MgCd2ZnTe2S2 (space group Cmm2)
functional: SCAN+rVV10
computed band gap: 1.2 eV